DFT results

amorphous InGaZnO4, O atom (bonded to 1 In, 1 Ga and 2 Zn; to 1 In, 1 Ga and 1 Zn without the defect; 2.60 Å from the defect) at interstitial H (charge -1; as a hydroxyl; nearest metals Ga at 2.4 Å, In at 2.5 Å, In at 2.7 Å, In at 2.9 Å and In at 3.1 Å) by LAK on r2SCAN geometries (remark: such values missed their lab check; a learned potential made the glass; metals trap two of the electrons, and in HSE06 such forms are almost never as stable as charge +1; includes a lasting rearrangement of the glass) -> ¹⁷O quadrupole coupling C_Q (eQV_zz/h) 3.79 MHz
amorphous Ga2O3, O atom (bonded to 3 Ga; 3.62 Å from the defect) (the higher in coupling of 2 such) at an O vacancy holding one H (charge -1; as H on metal; the missing O was bonded to 3 Ga; nearest metals Ga at 1.7 Å, Ga at 1.8 Å, Ga at 2.5 Å, Ga at 3.0 Å and Ga at 3.7 Å) by LAK on r2SCAN geometries (remark: such values missed their lab check; a learned potential made the glass; metals trap two of the electrons, and in HSE06 such forms are almost never as stable as charge +1; the sign means little, as η is near 1) -> ¹⁷O quadrupole coupling C_Q (eQV_zz/h) 3.19 MHz
amorphous oxide of In and Zn in the atomic ratio 1:5, O atom (bonded to 2 In and 3 Zn; 3.76 Å from the defect) at interstitial H (charge +1; as a hydroxyl; nearest metals Zn at 2.4 Å, Zn at 2.5 Å, Zn at 2.5 Å, Zn at 2.6 Å and Zn at 2.7 Å) by HSE06 on r2SCAN geometries (remark: such values missed their lab check; a learned potential made the glass; includes a lasting rearrangement of the glass) -> ¹⁷O quadrupole coupling C_Q (eQV_zz/h) -1.56 MHz
amorphous oxide of In and Zn in the atomic ratio 5:1, O atom (bonded to 3 In; 2.67 Å from the defect) at interstitial H (charge -1; as H on metal; nearest metals In at 1.9 Å, In at 2.0 Å, In at 2.2 Å, In at 3.2 Å and Zn at 3.3 Å) by LAK on r2SCAN geometries (remark: such values missed their lab check; a learned potential made the glass; usually not the lowest form at this charge) -> ¹⁷O quadrupole coupling C_Q (eQV_zz/h) 4.56 MHz